Computed values

Ba3Sc2O7 [#139]
functional: HSE06
density of states within about 0.4 eV of the Fermi energy: 0.752 states/eV per atom

La2Zn3Ga4Sn [#21]
functional: HSEsol
density of states within about 0.4 eV of the Fermi energy: 0.227 states/eV per atom

CoNi3Si8 [#65], neutral Si_i, supercell size: 24 atoms
functional: PBEsol
density of states within about 0.4 eV of the Fermi energy: 0.298 states/eV per atom

WCrMn4 [F-43m]
functional: HSE06
density of states within about 0.4 eV of the Fermi energy: 0.894 states/eV per atom